Calculated properties

| compound | system | method | remark | result |
|---|---|---|---|---|
| hydroxylated α-cristobalite SiO₂(101) with 4.9 single silanols per nm² | reaction O-AlMe2* + N2O → O-AlMe(OMe)* + N2 (oxidant's insertion; following O-H* + AlMe3 → O-AlMe2* + CH4; the grafted Al is bonded to one O and one OH of the surface), 1.63 nm² supercell | ωB97M-V//r²SCAN+rVV10 | not checked against measurements | adsorption energy before reaction, E(adsorbed) − E(separated) -0.33 eV; reaction energy with both reactants and products at infinite separation -4.12 eV; reaction energy excluding product desorption (separated reactants to adsorbed products) -4.26 eV; energy required to desorb the gaseous product 0.14 eV |
| hydroxylated monoclinic HfO2(001), with 7.6 bridging OH per nm² | reaction O-H* + Ti(OiPr)4 → O-Ti(OiPr)3* + iPrOH (first ligand exchange), 1.06 nm² cell | RPBE//r²SCAN+rVV10 | not checked against measurements | adsorption energy before reaction, E(adsorbed) − E(separated) 0.84 eV; reaction energy with both reactants and products at infinite separation 0.48 eV; E(separated products, best site found) − E(separated reactants) 0.05 eV; reaction energy excluding product desorption (separated reactants to adsorbed products) 1.10 eV; energy required to desorb the gaseous product -0.62 eV |
| pristine rutile TiO₂(110) | etch step *TiBr + HBr(g) → *TiBr-Br + H (on 1 O) (HBr splitting its H-Br bond; once the site has reacted with 1 HBr), 1.15 nm² supercell | HSE06-D3(BJ)//r²SCAN+rVV10 | not checked against measurements; sensitive to the slab's thickness | E_ads of the reactant prior to reaction (more negative = stronger binding) -0.40 eV |
| bare β-Si₃N₄(0001) slab | etch step CF3I(g) → CF2 (on 1 N) + F (on 1 Si) + I (on 1 Si) (CF3I breaking its C-I bond), cell area 1.50 nm² | HSE06-D3(BJ)//r²SCAN+rVV10 | not checked against measurements; the surface is metastable, as it has a lower form | E_ads = E(surface + reactant) − E(surface) − E(reactant) -1.32 eV; energy of reaction (infinitely separated reactants to product) -5.16 eV |
| H-terminated Ge(100)-(2×1) (one H per dimer atom) | etch step (*Ge)2(*GeH)GeH + HBr(g) → (*Ge)2GeHBr + *GeH2 (HBr breaking the Ge-Ge dimer bond), cell area 1.28 nm² | RPBE//r²SCAN+rVV10 | not checked against measurements | E_ads = E(surface + reactant) − E(surface) − E(reactant) 0.07 eV; energy of reaction (infinitely separated reactants to product) -0.24 eV |
| clean Si(001)-2×1, calculated in a cell of four dimers | reaction AsH3(g) → AsH2* + H* (dissociative adsorption) at the two atoms of one dimer (bare Si and bare Si), 1.18 nm² cell | r²SCAN+rVV10 | not checked against measurements | adsorption energy before reaction, E(adsorbed) − E(separated) -1.00 eV; E_rxn (product vs. separated reactants) -2.54 eV |
| H-terminated Si₀.₅Ge₀.₅(100)-(2×1) with one H per dimer atom | etch step (*Ge)2(*GeH)SiF + HF(g) → (*Ge)(*GeH)SiF2 + *GeH (HF breaking the Si-Ge back bond), attack on the 2.39 Å bond of the Si with pre-reaction bonds to F (1.61 Å) and Ge (2.38, 2.39, 2.45 Å), in a cell of 1.22 nm² | HSE06-D3(BJ)//r²SCAN+rVV10 with a ωB97M-V cluster correction | not checked against measurements; one random arrangement of the alloy | E_ads = E(surface + reactant) − E(surface) − E(reactant) -0.34 eV; energy of reaction (infinitely separated reactants to product) -0.80 eV |
| SrTiO₃(001) (tetragonal phase, SrO termination, no adsorbates) | etch step CH3F(g) → CH3 (on 1 O) + F (on 2 Sr) (CH3F breaking its C-F bond), 1.21 nm² supercell | ωB97M-V//r²SCAN+rVV10 | not checked against measurements | E_ads of the reactant prior to reaction (more negative = stronger binding) -0.44 eV; product energy with respect to the separated reactants -1.67 eV |